Compound  Case  Theory  Remark  Initial-state ΔBE(In 1s) vs. the In mean in the defect-free film [eV]  Initial-state chemical shift of the In 1s XPS binding energy from the same atom's defect-free value [eV]
a-InGaZnO4 (low density, 5.24 g/cc)  In atom (with a share of the trapped electrons; neighbours O at 2.13, 2.22 and 2.32 Å; nearest metal Zn at 2.65 Å; 1.7 Å from the defect) at an O vacancy (charge 0; the missing O was bonded to 1 In and 2 Zn; nearest metals In at 1.7 Å, Zn at 1.7 Å, Zn at 2.9 Å, Ga at 3.1 Å and Ga at 3.3 Å)  r2SCAN meta-GGA  not checked against measurements; a learned potential made the glass; with the core hole its sign may differ  0.33  0.20